First-principles data

| Compound | Symmetry | Functional | E$_{f}$ [eV per atom] |
|---|---|---|---|
| Ag$_{2}$Al$_{3}$Cu$_{2}$Pt | Cmm2 | PBEsol | -0.22 |